Computed values

We ran HSE06 on r²SCAN geometries on a Zn atom (bonded to 4 O at 1.97 to 2.06 Å) in amorphous InGaZnO4 (cooled at 270 K/ps) (defect-free, quenched sample 4) (remark: such values missed their lab check; a learned potential made the glass) and found that its C_Q (e²qQ/h) of ⁶⁷Zn is 17.4 MHz.